First-principles data

At the HSE06 level, the (100) surface of Cu5GaAl2 (I4/mmm) (8.4 Å film) shows a density of states within about 0.2 eV of the Fermi energy of 0.243 states/eV per atom.
According to HSEsol, hexagonal SrMgAl$_{4}$ (P6/mmm) has a density of states within about 0.2 eV of the Fermi energy of 0.435 states/eV per atom.
At the optPBE-vdW level, rhombohedral Zr$_{3}$O(10-10) (R-3c) (8.1 Å film) shows a density of states within about 0.2 eV of the Fermi energy of 0.813 states/eV per atom.
At the HSE06 level, tetragonal Ni$_{6}$SnTeSe(100) (I4mm) (5.6 Å film) (remark: doubtful: the cells may differ in a second way, such as a distortion that only some of them made, so their differences needn't come from the stated change) shows a density of states within about 0.2 eV of the Fermi energy of 0.307 states/eV per atom.
According to PBEsol, tetragonal WMnNi$_{2}$(100) (I4/mmm) (3.5 Å film) has a density of states within about 0.2 eV of the Fermi energy of 1.056 states/eV per atom, a spin polarization near the Fermi level of -1.95 % and a maximum local spin moment of 3.478 μ_B.
At the PBEsol level, tetragonal Ti$_{4}$AuIn$_{3}$(110) (P4/mmm) (8.3 Å film) shows a density of states within about 0.2 eV of the Fermi energy of 1.305 states/eV per atom.
According to optPBE-vdW, a (110) film of Ta3Cr (about 9 Å thick, with W for the outermost Cr) has a density of states within about 0.2 eV of the Fermi energy of 0.962 states/eV per atom.
At the HSE06 level, tetragonal TaRu$_{2}$(001) (I4$_{1}$/amd) (18.0 Å film) shows a density of states within about 0.2 eV of the Fermi energy of 0.621 states/eV per atom.
At the r2SCAN level, a (11-20)-oriented film of ordered Hf$_{0.75}$Ti$_{0.25}$P (about 7 Å thick) shows a density of states within about 0.2 eV of the Fermi energy of 0.572 states/eV per atom.
According to r2SCAN+rVV10, orthorhombic ZrNiGe(001) (Pnma) (3.6 Å film) has a density of states within about 0.2 eV of the Fermi energy of 0.849 states/eV per atom.
At the OFR2 level, tetragonal ZrV$_{2}$Ga$_{4}$ (I4/mmm) shows a density of states within about 0.2 eV of the Fermi energy of 0.363 states/eV per atom.
According to HSE06, tetragonal TiNb$_{2}$Mo$_{3}$(101) (P4/mmm) (12.0 Å film) has a density of states within about 0.2 eV of the Fermi energy of 0.774 states/eV per atom.
According to WC, monoclinic NbPt$_{6}$Ni$_{2}$(001) (C2/m) (11.5 Å film) has a density of states within about 0.2 eV of the Fermi energy of 1.161 states/eV per atom.
At the r2SCAN+SOC level, orthorhombic Ta$_{2}$Al$_{3}$(100) (Fdd2) (4.6 Å film) shows a density of states within about 0.2 eV of the Fermi energy of 0.541 states/eV per atom.
According to HISS, a (101)-oriented film of Ti$_{2}$Pd (about 12 Å thick) has a density of states within about 0.2 eV of the Fermi energy of 0.549 states/eV per atom.
At the PBEsol level, the (10-10) surface of TiMnGaC (P63mc) (10.2 Å film) shows a density of states within about 0.2 eV of the Fermi energy of 0.612 states/eV per atom and a spin polarization near the Fermi level of -18.41 %.
According to HSEsol, tetragonal ScPt$_{2}$Zn (I-4m2) has a density of states within about 0.2 eV of the Fermi energy of 0.263 states/eV per atom and a ⟨v$_{F}$⟩ of 7.392 10⁵ m/s.
At the HSE06 level, rhombohedral YCo$_{2}$Zn (R3m) shows a density of states within about 0.2 eV of the Fermi energy of 0.317 states/eV per atom, a spin polarization near the Fermi level of 53.05 % and a maximum local spin moment of 1.974 μ_B.
According to HISS, hexagonal Co$_{2}$Sn$_{3}$(0001) (P6$_{3}$/mmc) (18.9 Å film) has a density of states within about 0.2 eV of the Fermi energy of 0.352 states/eV per atom.
According to r2SCAN, the (100) surface of SrAu2ZnSn (I-4m2) (6.6 Å film) (remark: doubtful) has a density of states within about 0.2 eV of the Fermi energy of 0.500 states/eV per atom.
According to PBEsol, rhombohedral Zr$_{6}$AlO (R-3) has a density of states within about 0.2 eV of the Fermi energy of 0.926 states/eV per atom, a VRH shear modulus G of 40.74 GPa, a polycrystalline Young's modulus (Hill) of 109.4 GPa, a C$_{11}$ of 175.9 GPa, a C$_{12}$ of 81.60 GPa and a C$_{13}$ of 80.28 GPa.
According to vdW-DF-C09, the (11-20) surface of Sc4Au2AgGa (R-3m) (11.9 Å film) has a density of states within about 0.2 eV of the Fermi energy of 0.881 states/eV per atom.
According to r2SCAN, trigonal Fe$_{2}$CoNi$_{3}$ (P-3m1) has a density of states within about 0.2 eV of the Fermi energy of 0.886 states/eV per atom, a spin polarization near the Fermi level of -69.66 % and a maximum local spin moment of 2.773 μ_B.
At the HSE06 level, a (10-10)-oriented film of FeCo$_{4}$Pt (about 10 Å thick, with Mn for the outermost Co) shows a density of states within about 0.2 eV of the Fermi energy of 0.346 states/eV per atom, a spin polarization near the Fermi level of -43.46 % and a maximum local spin moment of 4.068 μ_B.
According to HSE06, orthorhombic Nb$_{2}$MoGe$_{6}$(001) (C222) (6.7 Å film) has a density of states within about 0.2 eV of the Fermi energy of 0.644 states/eV per atom.
According to mBEEF, trigonal NiSnSb$_{2}$(11-20) (P3m1) (4.1 Å film) has a density of states within about 0.2 eV of the Fermi energy of 0.711 states/eV per atom.
At the HISS level, a (001)-oriented surface of tetragonal scandium monogermanide (ScGe) (I4$_{1}$/amd) (10.0 Å film) shows a density of states within about 0.2 eV of the Fermi energy of 0.575 states/eV per atom.
At the r2SCAN level, a (001)-oriented film of In$_{6}$GaBi$_{2}$ (about 8 Å thick (on the ordered crystal's own axes)) shows a density of states within about 0.2 eV of the Fermi energy of 0.431 states/eV per atom.
At the r2SCAN level, the (10-10) surface of Sc2C (P-3m1) (5.7 Å film) shows a density of states within about 0.2 eV of the Fermi energy of 1.142 states/eV per atom.
At the SG4 level, cubic La$_{6}$NiSn$_{2}$(111) (Fm-3m) (17.6 Å film) shows a density of states within about 0.2 eV of the Fermi energy of 1.180 states/eV per atom.
At the HISS level, tetragonal Ni$_{4}$Al(001) (I4/m) (7.1 Å film) shows a density of states within about 0.2 eV of the Fermi energy of 0.527 states/eV per atom.
According to HSE06, the (11-20) surface of Hf4C2SiGe (P-6m2) (8.1 Å film) has a density of states within about 0.2 eV of the Fermi energy of 0.370 states/eV per atom.